First-principles data

Calculations on intermetallic Hf2MnPt9 (P4/mmm) with r²SCAN yield an average atomic basin volume of hafnium from Bader analysis of 11.2 Å3, an average atomic basin volume of manganese from Bader analysis of 9.9 Å3 and an average atomic basin volume of platinum from Bader analysis of 17.4 Å3.
Calculations on the nickel cobalt telluride NiCo5Te8 (F-43m) with r²SCAN yield an average atomic basin volume of nickel from Bader analysis of 16.3 Å3, an average atomic basin volume of cobalt from Bader analysis of 12.8 Å3 and an average atomic basin volume of tellurium from Bader analysis of 27.2 Å3.
Calculations on intermetallic TaIr3In2 (P4/mmm) with r²SCAN yield an average atomic basin volume of tantalum from Bader analysis of 12.3 Å3, an average atomic basin volume of iridium from Bader analysis of 19.5 Å3 and an average atomic basin volume of indium from Bader analysis of 14.1 Å3.
With r²SCAN, we obtain for intermetallic Zr6NbIn5 (Cmmm) an average atomic basin volume of zirconium from Bader analysis of 18.2 Å3, an average atomic basin volume of niobium from Bader analysis of 22.8 Å3 and an average atomic basin volume of indium from Bader analysis of 25.8 Å3.